DFT results

hexagonal Ba-Cd compound BaCd5 (P6/mmm)
functional: HSEsol+SOC
remark: doubtful
DOS near EF (about ±0.2 eV): 0.381 states/eV per atom

tetragonal ZnAl2GeN4 (I-42m)
functional: RPA@r2SCAN
formation energy: -0.96 eV/atom

tetragonal Hf-Ir-Ga compound HfIr2Ga (I4/mmm), (001) in-plane biaxial strain of -0.8%
functional: r2SCAN+D3(BJ)
DOS near EF (about ±0.2 eV): 0.216 states/eV per atom
Fermi velocity averaged over the Fermi surface: 9.258 10⁵ m/s
total energy per atom referenced to zero strain: 2.163 meV atom⁻¹
mean biaxial stress (tension positive): -2.837 GPa

hexagonal Au-Pd compound AuPd (P-6m2), at the lattice parameters of PtPd
functional: DFT (LDA)
DOS near EF (about ±0.2 eV): 0.552 states/eV per atom
Fermi velocity averaged over the Fermi surface: 5.929 10⁵ m/s

monoclinic K2HgBr3Cl (Cm)
functional: DFT-HSE06
theoretical energy band gap: 3.07 eV

cubic barium hafnium manganese oxide (Ba2HfMnO6) (Fm-3m)
functional: DFT-PBEsol
remark: not the ground state
compression modulus: 177 GPa

Heusler NbRu2Al, (001) in-plane biaxial strain of +1.5%
functional: DFT (LDA)
DOS near EF (about ±0.2 eV): 0.086 states/eV per atom
total energy per atom referenced to zero strain: 8.915 meV atom⁻¹
mean biaxial stress (tension positive): 7.005 GPa

B4Al2PSb5 (P3m1)
functional: DFT-HSE06
DOS near EF (about ±0.4 eV): 0.085 states/eV per atom

trigonal Hf2ZrSe4Te2 (P3m1), at 3 GPa
functional: DFT-HSE06
DOS near EF (about ±0.2 eV): 0.119 states/eV per atom

tetragonal rubidium gold carbide (RbAuC2) (P4/mmm)
functional: vdW-DF-cx
theoretical minimum direct band gap: 2.088 eV

millerite (NiS) (R3m)
functional: LAK
remark: doubtful: it includes the strain energy of another functional's geometry
formation energy: -0.39 eV/atom
lab value: formation enthalpy -82 kJ/mol, or -0.425 eV/atom (millerite, 298.15 K)

rhombohedral Ta2GeC (R3m)
functional: mBEEF
formation energy: -0.45 eV/atom

rhombohedral lanthanum nickel silicide (LaNiSi2) (R-3m)
functional: DFT-HSE06
volume: 18.1 Å^3/atom

hexagonal scandium indium sulfide (ScInS2) (P6_3/mmc), (0001) in-plane biaxial strain of -4.5%
functional: N12
lowest q = 0 optical phonon frequency ν_opt (minus sign if imaginary): 23.13 cm-1

trigonal Pd-Cu-In compound PdCuIn2 (P-3m1)
functional: r2SCAN+D3(BJ)+SOC
volume: 19.1 Å^3/atom

monoclinic beryllium cadmium mercury telluride (BeCdHgTe3) (Cm)
functional: DFT-PBEsol
remark: doubtful
average high-frequency dielectric constant: 10.29
directionally averaged lattice thermal conductivity κL at 300 K: 2.341 W/mK
orientation-averaged phonon thermal conductivity at 300 K for isotopically pure material: 2.361 W/mK
n_avg (long-wavelength limit, mean over directions): 3.207